{"compound": "CuVOTe", "space_group": "P4/nmm", "method": "CHGNet 0.3.0 (machine-learned potential)", "minimum optical phonon frequency ω_min at the Γ point (imaginary modes negative) [cm-1]": -129.6}
{"compound": "MnRuPt3Ni3", "space_group": "P4mm", "method": "r2SCAN", "net magnetic moment μ [μB per atom]": 1.20}
{"compound": "ordered Sn₀.₂Ge₀.₁Si₀.₇", "space_group": "Cm", "system": "+2% biaxial strain in the (010) plane", "method": "PBE", "remark": "doubtful: the gap is so narrow that the bands may be inverted", "hole effective mass m_h* harmonically averaged over directions [m₀]": 0.138}
{"compound": "HfCrGa₄", "space_group": "Pmmm", "method": "PBE", "E_f [eV atom⁻¹]": -0.06}
{"compound": "ordered Hf₀.₅Zr₀.₅N", "space_group": "R3̄m", "system": "-1.5% biaxial strain in the (0001) plane", "method": "PBEsol", "mean atomic volume [Å^3/atom]": 11.4}
{"compound": "Fe₂Pt₂Pd₃", "space_group": "I4/mmm", "method": "r2SCAN", "net magnetic moment μ [μB per atom]": 1.11}
{"compound": "Ge₂SbAuTe₅", "space_group": "P3m1", "system": "+2% biaxial strain in the (0001) plane", "method": "PBE", "strain perpendicular to the (0001) plane [%]": -3.039}
{"compound": "SrSe", "space_group": "Fm3̄m", "method": "LDA", "hole effective mass m_h* harmonically averaged over directions [m₀]": 0.379}